Simulation summary

AM05 run on Lu2BiSbO8 (space group C2) (remark: doubtful: it includes the strain energy of another functional's geometry) finished: ΔH_mix relative to LuBiO4 (C2/c) and LuSbO4 (C2/c) = 6.356 meV per atom